First-principles data

We ran PBEsol+SOC on Na2MoBr6 (R-3) (uniaxial strain ∥ [11-20]: -3%) and found that its density of states within about 0.2 eV of the Fermi energy is 0.591 states/eV per atom, its maximum site-projected spin moment is 1.685 μ_B and its largest orbital moment magnitude on any atom is 0.152 μ_B. When WNi2 (Immm) (-2% (001) biaxial strain) is calculated with OFR2, the density of states within about 0.2 eV of the Fermi energy is 0.584 states/eV per atom and the average Fermi velocity is 4.149 10⁵ m/s. We ran vdW-DF-C09 on PtAu2 (P-3m1) and found that its density of states within about 0.2 eV of the Fermi energy is 0.405 states/eV per atom and its average Fermi velocity is 8.346 10⁵ m/s. We ran HSE06 hybrid DFT on Hf4BN (Cmmm) and found that its density of states within about 0.2 eV of the Fermi energy is 0.425 states/eV per atom. We ran HSE06 hybrid DFT on τ-manganese aluminum (P4/mmm) and found that its density of states within about 0.2 eV of the Fermi energy is 0.330 states/eV per atom, its spin polarization near the Fermi level is -41.93 % and its maximum site-projected spin moment is 3.904 μ_B. When MnAl (τ, P4/mmm) is measured, the ordered moment is 1.94 μB (for Mn). When TaV3Mo4 (Pmmm) is calculated with HSE06 hybrid DFT, the density of states within about 0.2 eV of the Fermi energy is 0.605 states/eV per atom. We ran WC on TaVAl2 (P4/mmm) and found that its density of states within about 0.2 eV of the Fermi energy is 0.581 states/eV per atom and its average Fermi velocity is 3.333 10⁵ m/s. We ran HISS on Hf2LiIn (P4/mmm) and found that its density of states within about 0.2 eV of the Fermi energy is 0.363 states/eV per atom, its average Fermi velocity is 3.841 10⁵ m/s, its polycrystalline shear modulus in the Voigt-Reuss-Hill approximation is 45.74 GPa, its Hill-averaged Young's modulus is 117.8 GPa, its elastic tensor component C11 is 124.6 GPa and its elastic tensor component C12 is 67.63 GPa. We ran HSE06+D3(BJ) on TaMoS3Te (P3m1) (-1% (0001) biaxial strain) and found that its density of states within about 0.2 eV of the Fermi energy is 0.249 states/eV per atom, its spin polarization near the Fermi level is -83.79 %, its maximum site-projected spin moment is 0.388 μ_B, its strain-induced change in total energy is 2.001 meV atom⁻¹ and its average of the two in-plane principal stresses (tension taken as positive) is -1.261 GPa. When Hf4FeNi (P4/mmm) (on the lattice of Ti4FeNi) is calculated with HSE06 hybrid DFT, the density of states within about 0.2 eV of the Fermi energy is 0.531 states/eV per atom. When MnSnAl (P42/mmc) is calculated with HSE12s, the density of states within about 0.2 eV of the Fermi energy is 0.369 states/eV per atom, the spin polarization near the Fermi level is 0.78 % and the maximum site-projected spin moment is 4.289 μ_B. When ZrAuCu4 (F-43m) is calculated with r2SCAN meta-GGA, the density of states within about 0.2 eV of the Fermi energy is 0.526 states/eV per atom. We ran GGA-PBEsol on Ni4Cu3 (R3) and found that its density of states within about 0.2 eV of the Fermi energy is 1.127 states/eV per atom, its spin polarization near the Fermi level is -51.06 %, its polycrystalline shear modulus in the Voigt-Reuss-Hill approximation is 82.95 GPa, its Hill-averaged Young's modulus is 219.1 GPa, its elastic tensor component C11 is 343.0 GPa and its elastic tensor component C12 is 147.1 GPa. We ran HSE06 hybrid DFT on Ta2MoSi (Ama2) (remark: doubtful: the average over energy may be far from the value at the Fermi level itself, and can even change the other way) and found that its density of states within about 0.2 eV of the Fermi energy is 0.307 states/eV per atom. We ran r²SCAN+SOC on Hf2MoPt (P4/mmm) and found that its density of states within about 0.2 eV of the Fermi energy is 0.683 states/eV per atom and its average Fermi velocity is 4.113 10⁵ m/s. We ran HSE06 hybrid DFT on Ca2Cu2SiGe (P-6m2) (remark: doubtful: it relaxed to a cell whose proportions differ from the given one's by over 8%) and found that its density of states within about 0.2 eV of the Fermi energy is 0.612 states/eV per atom.